DFT results

Compound & Space group & System & Theory & Result & measured \\
\hline
CoPdAu$_{2}$In & P3m1, no. 156 & - & DFT (PBEsol) & lattice constant a 4.247 Å; lattice constant c 5.615 Å; density 12.76 g/cm³; mean distance to the nearest neighbour 2.650 Å & - \\
AgInTeS & I2$_{1}$2$_{1}$2$_{1}$, no. 24 & ε_[100] = -1%, uniaxial & DFT (r2SCAN) & lattice constant a 6.022 Å; lattice constant b 6.349 Å; lattice constant c 12.08 Å; density 5.500 g/cm³; mean distance to the nearest neighbour 2.599 Å; shortest distance from Te to its first shell of neighbours 2.776 Å & - \\
Ba$_{2}$YInAg$_{2}$S$_{2}$Se$_{4}$ & C2/m, no. 12 & - & hybrid DFT (HSE06) & lattice constant a 13.87 Å; lattice constant b 4.199 Å; lattice constant c 10.59 Å; density 5.783 g/cm³; mean distance to the nearest neighbour 2.716 Å; β of the conventional cell 90.63 ° & - \\
FeCo$_{2}$Ge$_{4}$ & C2/m, no. 12 & ε$_{biax}$ = +2.4% in the (001) plane & DFT (PBEsol) & lattice constant a 12.40 Å; lattice constant b 3.073 Å; lattice constant c 5.904 Å; density 7.538 g/cm³; mean distance to the nearest neighbour 2.301 Å; shortest distance from Ge to its first shell of neighbours 2.257 Å & - \\
Bi$_{2}$SbGaS$_{6}$ & R3m, no. 160 & external pressure of 1.5 GPa & r2SCAN+D3(BJ) & lattice constant a 3.833 Å; lattice constant c 53.77 Å; density 5.838 g/cm³; mean distance to the nearest neighbour 2.648 Å; shortest distance from Ga to its first shell of neighbours 2.431 Å; longest distance from Ga to its first shell of neighbours 2.717 Å & - \\
Y5NiSe4 & I4/m & +0.8% biaxial strain in the (001) plane & DFT (r2SCAN) & lattice constant a 9.150 Å; lattice constant c 5.777 Å; density 5.625 g/cm³; mean distance to the nearest neighbour 2.777 Å; shortest distance from Y to its first shell of neighbours 2.666 Å; longest distance from Y to its first shell of neighbours 3.039 Å & - \\
CdSn4Se5 & I4/mmm & - & DFT (PBEsol) & lattice constant a 4.179 Å; lattice constant c 29.31 Å; density 6.370 g/cm³; mean distance to the nearest neighbour 2.858 Å & - \\
HgI & I4/mmm, no. 139 & - & HSE06+D3 & lattice constant a 5.044 Å; lattice constant c 11.70 Å; density 7.306 g/cm³; mean distance to the nearest neighbour 2.679 Å; shortest distance from Hg to its first shell of neighbours 2.625 Å; longest distance from Hg to its first shell of neighbours 2.733 Å & a = 4.924, c = 11.633 Å (Hg2Cl2 type), density = 7.7 g/cm³ (tetragonal) \\
In3GaTeSe2S & P2/m & - & HSE06+D3 & lattice constant a 6.901 Å; lattice constant b 3.979 Å; lattice constant c 17.21 Å; density 5.143 g/cm³; mean distance to the nearest neighbour 2.569 Å; β of the conventional cell 90.35 ° & - \\
V2SiN2S2 & P-6m2 & - & DFT (r2SCAN) & lattice constant a 3.007 Å; lattice constant c 10.31 Å; density 4.565 g/cm³; mean distance to the nearest neighbour 2.073 Å & - \\
Mo$_{2}$VSe$_{2}$Te$_{4}$ & P3m1, no. 156 & ε$_{biax}$ = +1% in the (0001) plane & r2SCAN+rVV10 & lattice constant a 3.517 Å; lattice constant c 21.13 Å; density 6.686 g/cm³; mean distance to the nearest neighbour 2.662 Å; shortest distance from Mo to its first shell of neighbours 2.718 Å; longest distance from Mo to its first shell of neighbours 2.720 Å & - \\
NaLaZr$_{2}$O$_{6}$ & R3, no. 146 & ε_[1$\bar{1}$00] = -2.25%, uniaxial & hybrid DFT (HSE06) & lattice constant a 5.650 Å; lattice constant c 14.36 Å; density 5.447 g/cm³; mean distance to the nearest neighbour 2.120 Å; shortest distance from Zr to its first shell of neighbours 2.034 Å; longest distance from Zr to its first shell of neighbours 2.164 Å & - \\
MoPt$_{3}$Cu$_{2}$ & P4/mmm, no. 123 & ε$_{biax}$ = +1% in the (001) plane & DFT (r2SCAN) & lattice constant a 2.796 Å; lattice constant c 10.85 Å; density 15.83 g/cm³; mean distance to the nearest neighbour 2.659 Å; shortest distance from Cu to its first shell of neighbours 2.616 Å; longest distance from Cu to its first shell of neighbours 2.796 Å & - \\
CoAg$_{2}$Al$_{2}$ & R3m, no. 160 & AFM stacking of FM (0001) layers & DFT (PBEsol) & lattice constant a 2.811 Å; lattice constant c 32.30 Å; density 7.404 g/cm³; mean distance to the nearest neighbour 2.616 Å & - \\
Ga5Al2P4Sb3 & R3m & -2.4% biaxial strain in the (10-10) plane & DFT (r2SCAN) & lattice constant a 4.095 Å; lattice constant c 68.46 Å; density 4.561 g/cm³; mean distance to the nearest neighbour 2.404 Å; shortest distance from Sb to its first shell of neighbours 2.545 Å; longest distance from Sb to its first shell of neighbours 2.607 Å & - \\
HfGeSeTe$_{3}$ & Cmc2$_{1}$, no. 36 & external pressure of 4 GPa & r2SCAN+D3(BJ) & lattice constant a 3.861 Å; lattice constant b 15.42 Å; lattice constant c 10.36 Å; density 7.676 g/cm³; mean distance to the nearest neighbour 2.635 Å; shortest distance from Hf to its first shell of neighbours 2.732 Å & - \\